GGA-PBEsol predicts that cubic TiTcPdAl (F-43m, No. 216) (remark: doubtful: the average over energy may be far from the value at the Fermi level itself, and can even change the other way) has a DOS within ~0.4 eV of EF of 0.266 states/eV per atom.
GGA-PBEsol gives hexagonal LaAmI6 (P-6, No. 174) (1 + 1 superlattice) (remark: doubtful) a DOS within ~0.4 eV of EF of 0.984 states/eV per atom and a near-EF spin polarization of 82.18 %.
r²SCAN gives monoclinic Lu2NiIrAl4 (C2/m, No. 12) (2 + 2 superlattice) a DOS within ~0.4 eV of EF of 0.453 states/eV per atom.
r²SCAN gives hexagonal Rh3Ir (P6_3/mmc, No. 194) a DOS within ~0.4 eV of EF of 1.531 states/eV per atom.
r²SCAN gives Mo3W3Si2 (R-3) (2 + 2 superlattice) a DOS within ~0.4 eV of EF of 0.434 states/eV per atom.
r²SCAN gives HfInN2 (P4/nmm) (4 + 4 superlattice) a DOS within ~0.4 eV of EF of 0.195 states/eV per atom.
HSE06 gives cubic Ni6MnBi (Fm-3m, No. 225) (1 + 1 superlattice) a DOS within ~0.4 eV of EF of 0.332 states/eV per atom, a near-EF spin polarization of -11.51 % and a max. atomic spin moment ms of 4.004 μB.
mTASK gives rhombohedral Sr3Pb3Sn2O2 (R-3m, No. 166) (1 + 1 superlattice) a DOS within ~0.4 eV of EF of 0.201 states/eV per atom.
SCAN gives monoclinic Y2AuPb (P2_1/m, No. 11) a DOS within ~0.4 eV of EF of 0.684 states/eV per atom.
HSE06 gives tetragonal YErPd2As2P2 (P4mm, No. 99) (1 + 1 superlattice) (remark: doubtful) a DOS within ~0.4 eV of EF of 0.517 states/eV per atom and a near-EF spin polarization of 6.68 %.
GGA-PBEsol predicts that orthorhombic InCrFBrCl (Pmm2, No. 25) (2 + 2 superlattice) has a DOS within ~0.4 eV of EF of 0.166 states/eV per atom, a near-EF spin polarization of 98.01 % and a max. atomic spin moment ms of 3.437 μB.
HSE06 gives TaRh (P4/mmm) a DOS within ~0.4 eV of EF of 0.611 states/eV per atom.
vdW-DF3-opt1 predicts that rhombohedral WB2 (R-3m, No. 166) has a DOS within ~0.4 eV of EF of 0.169 states/eV per atom.
r²SCAN gives rhombohedral V2Co3Rh3 (R-3m, No. 166) (1 + 1 superlattice) a DOS within ~0.4 eV of EF of 0.797 states/eV per atom.
r2SCAN+SOC predicts that trigonal MnSeS (P3m1, No. 156) (1 + 1 superlattice) has a DOS within ~0.4 eV of EF of 0.227 states/eV per atom, a max. atomic spin moment ms of 3.307 μB and a highest atom-resolved orbital moment mL in absolute value of 0.012 μB.
r²SCAN predicts that alpha-VIr (Cmmm) has a DOS within ~0.4 eV of EF of 0.627 states/eV per atom.